| formula | space group | system | theory | remark | result | lab value |
|---|---|---|---|---|---|---|
| B4AlP3Sb2 | Imm2, #44 | - | PET-MAD-S 1.6 (machine-learned potential) | - | formation energy 0.0 eV per atom | - |
| CsMg3ZnSbAs2 | Pmm2, #25 | - | TPSS | - | electron effective mass 0.16 electron masses | - |
| ordered CuBS1.5Se0.5 | Pc, #7 | uniaxial [100] strain of +3% | HSE06 hybrid DFT | - | onset of strong absorption (10 per μm) 3.691 eV; reflectance at 589 nm 23.42 %; refractive index at 589 nm 2.876; extinction coefficient at 589 nm 0.000; refractive index at 193 nm 2.064; extinction coefficient at 193 nm 1.472 | - |
| Sn3CdS4 | P-43m, #215 | - | AM05 | - | volume 32 Å³ per atom | - |
| ordered Ge1.5Si1.5C2 | R3m, #160 | - | r2SCAN meta-GGA | - | volume 13 Å³ per atom | - |
| Co6Sn5Al | Cmmm, #65 | +3.6% (010) biaxial strain | DFT (PBEsol) | - | density of states within about 0.4 eV of the Fermi level 0.681 states/eV per atom; spin polarisation near the Fermi level -29.38 %; largest spin moment on one atom 0.652 μB; energy relative to the unstrained cell 14.58 meV/atom; mean in-plane stress, positive in tension 4.487 GPa | - |
| AsS | C2/c | at 1.5 GPa | r2SCAN0 | - | calculated band gap 2.7 eV | AsS (realgar, P21/c) at ambient pressure: band gap = 2.5 eV |
| Ni3Ir2Co5 | P3m1, #156 | - | DFT (PBEsol) | - | density 12.42 g/cm³; mean distance to the nearest neighbour 2.457 Å; lattice constant a 2.567 Å; lattice constant c 20.04 Å; mean distance from the Ni site to its 12 nearest neighbours 2.530 Å | - |
| RaCr2Bi2 | I4/mmm, #139 | +2% (110) biaxial strain | EV93 | - | density of states within about 0.2 eV of the Fermi level 0.599 states/eV per atom; largest spin moment on one atom 3.579 μB | - |
| Hg3Ag | Pmm2, #25 | with the lattice vectors of Au3Ag | HSE06 hybrid DFT | - | calculated band gap 0.0 eV | - |
| RhPd3 | Pmmm | - | vdW-DF-cx | doubtful: it includes the strain energy of another functional's geometry | energy relative to the Pmmn structure -54.71 meV/atom | - |
| SeOH2 | Pca21 | at 1.5 GPa | rev-vdW-DF2 | doubtful | hole mass (harmonic mean over directions) 1.607 m_e | - |
| Ti3MoCoAl5 | P4mm | - | DFT (PBEsol) | - | density of states within about 0.2 eV of the Fermi level 0.754 states/eV per atom | - |
| HfZrW2C4 | P2/m | - | r2SCAN meta-GGA | - | density of states within about 0.2 eV of the Fermi level 0.263 states/eV per atom; shear modulus (Hill average) 217.5 GPa; Young's modulus (Hill average) 528.9 GPa; Poisson's ratio (Hill average) 0.216; longitudinal speed of sound in a polycrystal 6.927 km/s; transverse speed of sound in a polycrystal 4.169 km/s | - |
| SrHOCl | P63mc | - | DFT (PBEsol) | doubtful | hole mass (harmonic mean over directions) 4.117 m_e | - |
| Au6InSn | Cmmm, #65 | - | DFT-LDA | - | calculated band gap 0.0 eV | - |